Within r²SCAN, a pair made of C replacing Si and the Cu interstitial in α-quartz SiO₂ [P3₂21] (charge 0, C1 symmetry, local vibrational mode: the 3rd highest of 3, in a phonon gap) (remark: its lab check passed, but had no case like this) is found to have a mode frequency (harmonic) of 953 cm^-1 and an ω_harm (¹²C → ¹³C at the defect's C) of 940 cm^-1. The band of the Ru-C stretch of C bonded to O and Ru (mixed with the skeletal bend at C bonded to O and Ru; skeletal bend at Ru bonded to six C and O; one mode per cell) at the reacting site after the step Ru(chd)(CO)3 → Ru(chd)(CO)2* + CO (chd = 1,3-cyclohexadiene) on hydroxyl-terminated α-Al₂O₃(0001) (15.3 μ-OH/nm²) (in-plane cell area of 1.4 nm²) was studied in r2SCAN+rVV10 (remark: such values missed their lab check in r2SCAN+rVV10; the product may have lower forms), where its harmonic normal-mode frequency equals 511 cm^-1 and its ω_harm (D in place of H) equals 493 cm^-1.